Calculated properties

tetragonal AgBaFS [P4/nmm, no. 129], S(F) defect
functional: r2SCAN with HSE06 band edges
remark: further charges may be stable
PL FWHM (300 K, electron capture, initial charge 0): 0.37 eV

monoclinic F13Hf2Na5 [C2/m, no. 12], Hf(Na) defect, site at 0 0 0, multiplicity 2, Wyckoff letter a
functional: r2SCAN with HSE06 band edges
PL FWHM (300 K, hole capture, initial charge +2): 0.81 eV